DFT results

At the ωB97M-V/SMD//B3LYP-D4 with no outer waters level, [Cu(C2O4)(H2O)]⁻ in aqueous solution (distorted T-shaped, singlet, ligand bound by 2 carboxyl O; ligand, in any protonation state: oxalate) shows a smallest Wiberg index between copper and a coordinated carboxyl oxygen of 0.08, a largest Wiberg bond index between Cu and a carboxyl O of the ligand of 0.18 and a Cu–OH2 Wiberg bond index of 0.17. At the ωB97M-V/SMD//B3LYP-D4 with no outer waters level, [Cu(C3H2O4)(OH)(H2O)2]⁻ in aqueous solution (square pyramidal, doublet, ligand bound by 2 carboxyl O; ligand, in any protonation state: malonate) shows a smallest Wiberg index between copper and a coordinated carboxyl oxygen of 0.21, a largest Wiberg bond index between Cu and a carboxyl O of the ligand of 0.22, a Cu–hydroxido Wiberg BO of 0.32, a smallest WBI between Cu and a coordinated water molecule of 0.05 and a largest Cu–water Wiberg bond order of 0.14.